Calculations on Ca2ZnIn2 (space group C2/m) with r2SCAN yield a worst-axis resistivity scaling figure of merit ρ0 × λ of 27.4 ×10⁻¹⁶ Ω m².
Calculations on La2CuAu2 (space group C2/m) with r2SCAN yield a bulk modulus of 64 GPa.